DFT results

Sc2Nb2SnGe [Imma, No. 74] was studied in r²SCAN+rVV10 (remark: doubtful: the cell and its end members may not have kept one structure), where its excess enthalpy over a mechanical mixture of P4/nmm ScNbGe and P4/nmm ScNbSn equals 24.32 meV/atom. Within AM05, Sc4Nb4SnGe3 [I4mm, No. 107] (remark: doubtful: it includes the strain energy of another functional's geometry) is found to have an excess enthalpy over a mechanical mixture of P4/nmm ScNbGe and P4/nmm ScNbSn of 15.74 meV/atom.